First-principles data

In2Te5 (I4/m), -3% biaxial strain parallel to (001) by DFT-PBEsol (remark: doubtful) -> static permittivity 28